Calculations on SrAgZn (P4/nmm, tetragonal) with HSE06 (remark: doubtful: it includes the strain energy of another functional's geometry) yield a formation energy per atom of -0.20 eV per atom.